* clean Ir(111), C atom (bonded to H, 2 C and Ru; one of 7 alike) of intact adsorbed Ru(EtCp)2, surface concentration Γ = 0.98 nm⁻²: RPBE ΔSCF on r2SCAN+rVV10 geometries (remark: not checked against measurements; partly dissociated, with a bond stretched by over 18%; at best metastable, as a reacted form is lower) C 1s binding energy shift relative to C bonded to H, 2 C and Ru in gas-phase Ru(EtCp)2 (1.43, 1.43 and 2.18 Å from its heavy neighbors), with the adsorbate-free surface's work function added 0.23 eV
* clean (-111) face of HfO2 in the monoclinic phase, surface Hf atom (bonded to 6 O, and to N of the adsorbate; 1.1 Å below the adsorbate-free surface's top heavy atom) beside intact adsorbed NH3, surface concentration Γ = 0.76 nm⁻²: r2SCAN on r2SCAN+rVV10 geometries initial-state Bader charge of Hf (no core hole) 2.65 e, final-state Bader charge of Hf, including the core-hole charge 2.77 e
* gas-phase dissociative electron attachment e⁻ + GaMe2(OiPr) → GaMe(OiPr)⁻ + CH3: CCSD(T)//ωB97X-D3(BJ) (remark: not checked against measurements) minimum energy thermochemically required for the reaction at 0 K 1.68 eV
* reaction Rh(CH2CHCH2)3* + O* → Rh(CH2CHCH2)2* + CH2CHCH2O* on Rh(111) precovered with 10.2 O per nm², lateral cell area: 1.57 nm²: optB88-vdW//rev-vdW-DF2 (remark: the same calculation in rev-vdW-DF2 missed its lab check on clean surfaces' barriers; only an estimate, as no saddle converged) activation barrier from reactants adsorbed at infinite separation 0.96 eV